Simulation summary

## Mg2CdZn2S5 (I-4m2)
r²SCAN results
clamped-ion permittivity ε∞ computed with the r2SCAN functional: 4.70

## NbCrCaSrO₆ (No. 7)
r²SCAN+U results
Λ50 (r2SCAN+U phonon BTE, 600 K): 18.7 nm
r2SCAN+U BTE 4ph share of heat-carrying phonon scattering at T = 600 K: 16.2 %

## Fe₅Ga intermetallic (No. 65)
r²SCAN results
V/N: 12.1 Å3/atom

## Ho2GeBr2 (R-3m)
HSE06+D3 results
enthalpy of formation: -1.64 eV atom⁻¹